With optB88-vdW//rev-vdW-DF2, we obtain for chd adsorbed on Rh(100) (chd: 1,3-cyclohexadiene) (remark: the same calculation in rev-vdW-DF2 missed its lab check on binding energies) a harmonic Gibbs free energy of adsorption at 10 Pa and 200 °C of -1.25 eV, a harmonic Gibbs free energy of adsorption at 10 Pa and 300 °C of -0.97 eV and a harmonic Gibbs free energy of adsorption at 10 Pa and 400 °C of -0.69 eV.
With r2SCAN+rVV10//rev-vdW-DF2, we obtain for CH$_{2}$CO on Ir(100) (remark: the same calculation in rev-vdW-DF2 missed its lab check on binding energies) a harmonic Gibbs free energy of adsorption at 10 Pa and 200 °C of -1.33 eV, a harmonic Gibbs free energy of adsorption at 10 Pa and 300 °C of -1.04 eV and a harmonic Gibbs free energy of adsorption at 10 Pa and 400 °C of -0.76 eV.
Calculations on surface-bound Al(C$_{2}$H$_{5}$)$_{2}$I on aluminum-terminated Al$_{3}$Ti(110) with r2SCAN+rVV10//rev-vdW-DF2 (remark: the same calculation in rev-vdW-DF2 missed its lab check on binding energies; some starts fell apart, so it may be short-lived) yield a harmonic Gibbs free energy of adsorption at 10 Pa and 200 °C of -0.07 eV and a harmonic Gibbs free energy of adsorption at 10 Pa and 300 °C of 0.21 eV.
With r2SCAN+rVV10//rev-vdW-DF2, we obtain for SiF3CH3 adsorbed on Si-terminated Mo5Si3(110) (remark: the same calculation in rev-vdW-DF2 missed its lab check on binding energies) a harmonic Gibbs free energy of adsorption at 10 Pa and 200 °C of 0.79 eV, a harmonic Gibbs free energy of adsorption at 10 Pa and 300 °C of 1.01 eV and a harmonic Gibbs free energy of adsorption at 10 Pa and 400 °C of 1.23 eV.
With RPBE//rev-vdW-DF2, we obtain for PtF$_{6}$ on Pt(111) (remark: the same calculation in rev-vdW-DF2 missed its lab check on binding energies) a harmonic Gibbs free energy of adsorption at 10 Pa and 200 °C of -0.87 eV, a harmonic Gibbs free energy of adsorption at 10 Pa and 300 °C of -0.61 eV and a harmonic Gibbs free energy of adsorption at 10 Pa and 400 °C of -0.35 eV.
Calculations on CH3CH2CH2CH3 adsorbed on Al/Cu-terminated θ-CuAl2(101) with r2SCAN+rVV10//rev-vdW-DF2 (remark: the same calculation in rev-vdW-DF2 missed its lab check on binding energies) yield a harmonic Gibbs free energy of adsorption at 10 Pa and 200 °C of 0.76 eV, a harmonic Gibbs free energy of adsorption at 10 Pa and 300 °C of 0.98 eV and a harmonic Gibbs free energy of adsorption at 10 Pa and 400 °C of 1.19 eV.
With RPBE//rev-vdW-DF2, we obtain for surface-bound AlHI$_{2}$ on aluminum-terminated NiAl(100) (remark: the same calculation in rev-vdW-DF2 missed its lab check on binding energies) a harmonic Gibbs free energy of adsorption at 10 Pa and 200 °C of -0.64 eV, a harmonic Gibbs free energy of adsorption at 10 Pa and 300 °C of -0.37 eV and a harmonic Gibbs free energy of adsorption at 10 Pa and 400 °C of -0.11 eV.
With optB88-vdW//rev-vdW-DF2, we obtain for surface-bound Mo(C$_{6}$H$_{6}$)$_{2}$ on silicon-terminated Mo$_{3}$Si(110) (remark: the same calculation in rev-vdW-DF2 missed its lab check on binding energies) a harmonic Gibbs free energy of adsorption at 10 Pa and 200 °C of 0.19 eV.
Calculations on Al(N(CH3)2)2(Me-amd) adsorbed on Al/Cu-terminated η2-CuAl(001) (axes b < c < a) (Me-amd: N,N'-dimethylacetamidinate) with rev-vdW-DF2 (remark: this method missed its lab check on binding energies) yield a harmonic Gibbs free energy of adsorption at 10 Pa and 200 °C of -1.14 eV, a harmonic Gibbs free energy of adsorption at 10 Pa and 300 °C of -0.76 eV and a harmonic Gibbs free energy of adsorption at 10 Pa and 400 °C of -0.38 eV.
With RPBE//rev-vdW-DF2, we obtain for surface-bound NiI$_{2}$ on aluminum-terminated Ni$_{2}$Al$_{3}$(10$\bar{1}$1) (remark: the same calculation in rev-vdW-DF2 missed its lab check on binding energies) a harmonic Gibbs free energy of adsorption at 10 Pa and 200 °C of -3.16 eV, a harmonic Gibbs free energy of adsorption at 10 Pa and 300 °C of -2.89 eV and a harmonic Gibbs free energy of adsorption at 10 Pa and 400 °C of -2.61 eV.
With rev-vdW-DF2, we obtain for AlH2(N(CH3)2) adsorbed on Al-terminated D023-ZrAl3(110) (remark: this method missed its lab check on binding energies) a harmonic Gibbs free energy of adsorption at 10 Pa and 200 °C of -1.13 eV, a harmonic Gibbs free energy of adsorption at 10 Pa and 300 °C of -0.85 eV and a harmonic Gibbs free energy of adsorption at 10 Pa and 400 °C of -0.57 eV.
Calculations on CH$_{3}$N(CH$_{3}$)CH$_{2}$CH$_{2}$NCH$_{2}$ adsorbed on the Co/Si-terminated CoSi$_{2}$(110) surface with rev-vdW-DF2 (remark: this method missed its lab check on binding energies) yield a harmonic Gibbs free energy of adsorption at 10 Pa and 200 °C of -0.97 eV, a harmonic Gibbs free energy of adsorption at 10 Pa and 300 °C of -0.64 eV and a harmonic Gibbs free energy of adsorption at 10 Pa and 400 °C of -0.31 eV.
Calculations on SiF$_{2}$I$_{2}$ adsorbed on the Si/Ti-terminated Ti$_{5}$Si$_{3}$(0001) surface with r2SCAN+rVV10//rev-vdW-DF2 (remark: the same calculation in rev-vdW-DF2 missed its lab check on binding energies; run without spin, with rev-vdW-DF2's change with spin added; the program warned about an electronic state; an adsorbate has partly split) yield a harmonic Gibbs free energy of adsorption at 10 Pa and 200 °C of -1.38 eV, a harmonic Gibbs free energy of adsorption at 10 Pa and 300 °C of -1.12 eV and a harmonic Gibbs free energy of adsorption at 10 Pa and 400 °C of -0.85 eV.
With r2SCAN+rVV10//rev-vdW-DF2, we obtain for C$_{2}$H$_{4}$ adsorbed on the Al/Ru-terminated RuAl(110) surface (remark: the same calculation in rev-vdW-DF2 missed its lab check on binding energies; the slab's lower magnetic state isn't used) a harmonic Gibbs free energy of adsorption at 10 Pa and 200 °C of -0.36 eV, a harmonic Gibbs free energy of adsorption at 10 Pa and 300 °C of -0.11 eV and a harmonic Gibbs free energy of adsorption at 10 Pa and 400 °C of 0.13 eV.
With rev-vdW-DF2, we obtain for cyclo[CH(SiH3)CHCHCHCH] adsorbed on Si-terminated ZrSi2(021) (axes c < a < b) (remark: this method missed its lab check on binding energies) a harmonic Gibbs free energy of adsorption at 10 Pa and 200 °C of 0.02 eV, a harmonic Gibbs free energy of adsorption at 10 Pa and 300 °C of 0.30 eV and a harmonic Gibbs free energy of adsorption at 10 Pa and 400 °C of 0.58 eV.
Calculations on cyclo[CH$_{2}$CH$_{2}$CH$_{2}$CH$_{2}$CH$_{2}$]/tetragonal MoSi$_{2}$(110), Mo/Si termination with optB88-vdW//rev-vdW-DF2 (remark: the same calculation in rev-vdW-DF2 missed its lab check on binding energies) yield a harmonic Gibbs free energy of adsorption at 10 Pa and 200 °C of 0.47 eV, a harmonic Gibbs free energy of adsorption at 10 Pa and 300 °C of 0.71 eV and a harmonic Gibbs free energy of adsorption at 10 Pa and 400 °C of 0.94 eV.
With optB88-vdW//rev-vdW-DF2, we obtain for SiBr$_{3}$N(CH$_{3}$)$_{2}$ adsorbed on the Si-terminated HfSi(210) surface (b < c < a) (remark: the same calculation in rev-vdW-DF2 missed its lab check on binding energies) a harmonic Gibbs free energy of adsorption at 10 Pa and 200 °C of 0.16 eV, a harmonic Gibbs free energy of adsorption at 10 Pa and 300 °C of 0.44 eV and a harmonic Gibbs free energy of adsorption at 10 Pa and 400 °C of 0.72 eV.
With RPBE//rev-vdW-DF2, we obtain for SiH$_{4}$ adsorbed on the TiSi$_{2}$ (131) facet terminated by silicon and titanium (C54 structure, a axis shortest, c axis longest) (remark: the same calculation in rev-vdW-DF2 missed its lab check on binding energies; some starts fell apart, so it may be short-lived) a harmonic Gibbs free energy of adsorption at 10 Pa and 200 °C of 0.70 eV, a harmonic Gibbs free energy of adsorption at 10 Pa and 300 °C of 0.94 eV and a harmonic Gibbs free energy of adsorption at 10 Pa and 400 °C of 1.17 eV.
With r2SCAN+rVV10//rev-vdW-DF2, we obtain for Ni(PF3)4 adsorbed on Ni-terminated δ-Ni2Si(100) (axes b < a < c) (remark: the same calculation in rev-vdW-DF2 missed its lab check on binding energies; some starts fell apart, so it may be short-lived) a harmonic Gibbs free energy of adsorption at 10 Pa and 200 °C of 0.51 eV.